| compound | space group | system | theory | remark | result |
|---|---|---|---|---|---|
| gas-phase addition MoO$_{2}$(acac)2 + N$_{2}$H$_{4}$ → MoO(NH$_{2}$NH)(acac)2(OH) | - | acac: acetylacetonate | PBE0-D3(BJ)//ωB97X-D3(BJ) | not checked against measurements; part of the path wasn't followed, so the barrier may be higher | 298 K activation enthalpy for the singlet channel measured from the separated-reactant asymptote 98.2 kJ mol⁻¹ |
| Al$_{2}$Sc | Fd$\bar{3}$m | disorder due to antisite defects, chemical long-range order 0.01 on a scale from 0 for random to 1 for ordered | PBEsol | the lattice partly rebuilt itself on relaxing; a cell changed shape, which a film might not allow | Fermi-level DOS per atom 0.66 states/(eV atom); excess energy per atom over the defect-free crystal 0.253 eV per atom |
| transition state of the gas-phase protolysis Ti(CH3)2Cp2 + HI → Ti(CH3)Cp2I + CH4 | - | singlet pathway, elementary step 2 of 2 | ωB97X-D3(BJ) | - | abs(ν$_{imag}$) 114 cm^-1; r_Ti–H (extra reactant–reactant bond) 2.28 angstrom; Ti-H MBO (additional reactant–reactant bond) 0.13; total Hirshfeld charge of the reactant 1 fragment 0.49 e |
| divanadium nitride (V$_{2}$N) | P$\bar{3}$1m | B interstitial migration | PBEsol on rescaled r2SCAN geometries | not checked against measurements; the lowest interstitial has a host atom off its site, which may take a high barrier to reach; in the undisturbed crystal it would dissolve less, bind to vacancies more strongly and perhaps move faster | classical (001) in-plane migration barrier (no ZPE) 2.37 eV; ZPE-corrected (001) in-plane migration barrier (ZPE from r2SCAN) 2.34 eV |
| MgZnO2 (Pmc21) with Sb on 6.25% of the Mg sites (1.3×10²¹ cm⁻³) | - | ordered alloy, periodic array of neutral dopants, at the undoped r2SCAN lattice, site symmetry m, no spin-orbit coupling | r2SCAN | the same calculation in HSE06 missed its lab check; another form is close in energy, and other methods may prefer it | shift of the absorption onset to higher energy on filling the rigid bands of the undoped host with as many electrons 1.109 eV; optical effective mass for the same electron doping modeled by a rigid Fermi-level shift in the undoped host 0.506 m₀; unscreened free-carrier plasma energy from rigid filling of the undoped host's conduction bands to the same electron concentration 1.90 eV |
| one H bound in an O vacancy of amorphous InGaSnZnO (atomic ratio In:Ga:Sn:Zn = 2:1:1:2) | - | per-site values, averaged | DD-PBE0 | a learned potential made the glass; not checked against measurements; in r2SCAN it would probably ionise first at some sites | lowest E$_{b}$, metal-bound H → OH, single hop, charge +1 1.33 eV |
| H$_{2}$O adsorbed on the MeCp-precovered Ir(111) surface (1.9 MeCp/nm²) | - | lateral cell area: 1.61 nm² | r2SCAN+rVV10//rev-vdW-DF2 | the same calculation in rev-vdW-DF2 missed its lab check on clean surfaces | adsorption energy E$_{ads}$ (negative = bound) -0.50 eV |
| amorphous In-Ga-Zn oxide (In:Ga:Zn = 3:1:1) | - | O atom (neighbours Ga at 1.91 Å (which has 4 O), In at 2.08 Å (4 O), In at 2.22 Å (5 O), In at 2.38 Å (6 O); 2.84 Å from the defect) at an O vacancy holding one H (charge +1; as H on metal; the missing O was bonded to 4 In; nearest metals In at 2.1 Å, In at 2.2 Å, In at 2.6 Å, In at 2.6 Å and In at 3.7 Å) | r2SCAN ΔSCF | not checked against measurements; a learned potential made the glass; without the cell's charged background, about 0.2 eV higher per unit of positive charge | ΔBE(O 1s) relative to the O mean in the defect-free film 0.83 eV |
| Ge(001)–HfO$_{2}$ interface | - | O atom (bonded to 1 P at 1.69 Å, 1 Ge at 1.93 Å and 1 Hf at 2.30 Å; bonded to the added P; 0.1 Å into the amorphous HfO2 from the interface) at a Ge dangling bond (backed by two Ge and one O) with P in place of the Ge (charge 0; 0.3 Å into the Ge from the interface) in a stack | HSE06 ΔSCF | atoms' shifts narrowly missed their lab check; one small model of the interface; includes a wider rearrangement of the stack | O 1s chemical shift from the average binding energy in the bulk-like region of the amorphous HfO$_{2}$ in the absence of the defect 2.41 eV |
| pristine GaN(10$\bar{1}$0) | - | Al atom (bonded to 3 Cl, and to 2 N and Ga of the surface) of intact adsorbed AlCl3, adsorbed at an areal density of 1.01/nm² | r2SCAN+rVV10 | at best metastable, as a reacted form is lower | shortest Al–Cl bond length 2.15 angstrom; Al-Cl bond length (max) 2.40 angstrom; aluminum–nitrogen bond distance to the surface 2.02 angstrom; aluminum–gallium bond distance to the surface 2.53 angstrom; z coordinate relative to the highest non-hydrogen atom of the slab without adsorbate 1.3 angstrom |
| amorphous In-Ga-Zn oxide (In:Ga:Zn = 1:4:1) | - | O atom (bonded to 3 In; 3.99 Å from the defect) at an O vacancy holding two H (charge +2; as one H on metal and a hydroxyl; the missing O was bonded to 2 Ga and 1 Zn; nearest metals Ga at 1.8 Å, Ga at 1.9 Å, Zn at 2.6 Å, Ga at 2.9 Å and Ga at 3.7 Å) | r2SCAN | such values missed their lab check; a learned potential made the glass | ¹⁷O NMR quadrupolar coupling parameter C_Q 4.72 MHz; η$_{Q}$ 0.79 |
| adsorbate-free Ru(0001) | - | band of the symmetric Ru-N stretch of NH2 bonded to two Ru (one mode per cell) at the reacting site after the step NH3 → NH2* + H* (NH3 dissociates at a bond to H), A$_{cell}$ = 1.0 nm² | PBEsol | not checked against measurements; the product may have lower forms | IR intensity per cell with the field normal to the surface 0.2 km/mol |